Computed values

Te-site Se in MnTe (manganese telluride) (I-4m2) (site fraction 1/16) was studied in vdW-DF-C09 (remark: doubtful: it includes the strain energy of another functional's geometry), where its substitution energy equals -0.8 eV. Ge-site C in Cu2GeTe3 (Cm) (site fraction 1/5) was studied in PET-OMAD-S (machine-learned potential), where its substitution energy equals 3.1 eV. Within PET-MAD-S 1.6 (machine-learned potential), As-site Sn in Na2RaAs2 (sodium radium arsenide) (I4/mmm) (site fraction 1/18) is found to have a substitution energy of 1.4 eV. Se-site Cl in a sheet of PtTa2S4Se2 (site fraction 1/10) was studied in r²SCAN, where its substitution energy equals -0.3 eV. Within vdW-DF2, Sb-site Na (5-fold site) in Sb2AsS2 (C2/m) (site fraction 1/12) (remark: doubtful: it includes the strain energy of another functional's geometry) is found to have a substitution energy of -1.1 eV. Nb-site Hf (site 2 of 2) in beta-BiNbO4 (site fraction 1/4) was studied in HSE06 (remark: doubtful: it includes the strain energy of another functional's geometry), where its substitution energy equals 0.2 eV. Y substituting for Sr in SrGaSi (I41md) (1 in 10) was studied in PBEsol, where its substitution energy equals -0.7 eV. S substituting for O (site 3 of 6) in BaV3O8 (P21/m) (1 in 32) was studied in mBEEF (remark: doubtful: it includes the strain energy of another functional's geometry), where its substitution energy equals 4.0 eV.